{"formula": "bare tetragonal SrTiO3(001), SrO-ended", "case": "ordered monolayer of the phosphonic acid C12H27O3P (R-PO(OH)2 → RPO3H* + H*, R = dodecyl, H* on a surface anion)", "xc": "BEEF-vdW on rev-vdW-DF2 geometries", "remark": "not checked against measurements; a small difference, which magnifies errors; at one density or more, protons moved, so the layer isn't quite the equation's product; at one density or more, includes a rearrangement of the surface", "ΔE per added molecule (2.20 → 3.30 molecules/nm², ΔE < 0 favorable) [eV]": -3.5, "ΔE per added molecule (3.30 → 4.95 molecules/nm², ΔE < 0 favorable) [eV]": -1.6}